Compound; Symmetry; Functional; Result
CrNbSe4S; P21/m; r2SCAN+rVV10; "RMS atomic displacement (Se, a axis, 298 K) 0.096 Å; √⟨u_b²⟩ of Se at 298 K 0.089 Å; root-mean-square displacement of selenium along the c axis at 298 K 0.093 Å; RMS atomic displacement (S, a axis, 298 K) 0.082 Å; √⟨u_b²⟩ of S at 298 K 0.081 Å; root-mean-square displacement of sulfur along the c axis at 298 K 0.077 Å"
RbAuBr2Cl2; C2/c; r2SCAN+rVV10; "RMS atomic displacement (Rb, a axis, 298 K) 0.190 Å; √⟨u_b²⟩ of Rb at 298 K 0.175 Å; root-mean-square displacement of rubidium along the c axis at 298 K 0.195 Å; RMS atomic displacement (Au, a axis, 298 K) 0.167 Å; √⟨u_b²⟩ of Au at 298 K 0.136 Å; root-mean-square displacement of gold along the c axis at 298 K 0.132 Å"
reznitskyite (CaMgVO4F); -; DFT (r2SCAN); "RMS atomic displacement (Ca, a axis, 298 K) 0.116 Å; √⟨u_b²⟩ of Ca at 298 K 0.078 Å; root-mean-square displacement of calcium along the c axis at 298 K 0.172 Å; RMS atomic displacement (Mg, a axis, 298 K) 0.082 Å; √⟨u_b²⟩ of Mg at 298 K 0.082 Å; root-mean-square displacement of magnesium along the c axis at 298 K 0.081 Å"
PbZrS3; Pnma; DFT (r2SCAN); "RMS atomic displacement (S, a axis, 298 K) 0.129 Å; √⟨u_b²⟩ of S at 298 K 0.096 Å; root-mean-square displacement of sulfur along the c axis at 298 K 0.105 Å"
cadmium germanium nitride (CdGeN2); I-42d; DFT (r2SCAN); "root-mean-square displacement of cadmium along the c axis at 298 K 0.088 Å; rms displacement of Cd perpendicular to c at 298 K 0.074 Å; root-mean-square displacement of germanium along the c axis at 298 K 0.059 Å; rms displacement of Ge perpendicular to c at 298 K 0.058 Å; root-mean-square displacement of nitrogen along the c axis at 298 K 0.075 Å; rms displacement of N perpendicular to c at 298 K 0.069 Å"
Y3RuO7; Amm2; DFT (r2SCAN); "RMS atomic displacement (O, a axis, 298 K) 0.076 Å; √⟨u_b²⟩ of O at 298 K 0.093 Å; root-mean-square displacement of oxygen along the c axis at 298 K 0.112 Å"
MgMnInO4; P4122; r2SCAN+U; "root-mean-square displacement of magnesium along the c axis at 298 K 0.084 Å; rms displacement of Mg perpendicular to c at 298 K 0.071 Å; root-mean-square displacement of manganese along the c axis at 298 K 0.069 Å; rms displacement of Mn perpendicular to c at 298 K 0.062 Å; root-mean-square displacement of indium along the c axis at 298 K 0.068 Å; rms displacement of In perpendicular to c at 298 K 0.068 Å"
SrLaCuS3; Pnma; DFT (r2SCAN); "RMS atomic displacement (Sr, a axis, 298 K) 0.099 Å; √⟨u_b²⟩ of Sr at 298 K 0.089 Å; root-mean-square displacement of strontium along the c axis at 298 K 0.096 Å; RMS atomic displacement (La, a axis, 298 K) 0.085 Å; √⟨u_b²⟩ of La at 298 K 0.079 Å; root-mean-square displacement of lanthanum along the c axis at 298 K 0.087 Å"
BaInAlF6; P3m1; DFT (r2SCAN); "root-mean-square displacement of barium along the c axis at 298 K 0.115 Å; rms displacement of Ba perpendicular to c at 298 K 0.118 Å; root-mean-square displacement of indium along the c axis at 298 K 0.149 Å; rms displacement of In perpendicular to c at 298 K 0.128 Å; root-mean-square displacement of aluminum along the c axis at 298 K 0.114 Å; rms displacement of Al perpendicular to c at 298 K 0.090 Å"
Ag6SiO4(SeO4); I41/amd; DFT (r2SCAN); "root-mean-square displacement of oxygen along the c axis at 298 K 0.122 Å; rms displacement of O perpendicular to c at 298 K 0.118 Å"
Gd3MnAlS7; P63; DFT (r2SCAN); "root-mean-square displacement of gadolinium along the c axis at 298 K 0.093 Å; rms displacement of Gd perpendicular to c at 298 K 0.091 Å; root-mean-square displacement of manganese along the c axis at 298 K 0.094 Å; rms displacement of Mn perpendicular to c at 298 K 0.100 Å; root-mean-square displacement of aluminum along the c axis at 298 K 0.077 Å; rms displacement of Al perpendicular to c at 298 K 0.093 Å"
ScHfTaO6; P42nm; DFT (r2SCAN); "root-mean-square displacement of oxygen along the c axis at 298 K 0.067 Å; rms displacement of O perpendicular to c at 298 K 0.077 Å"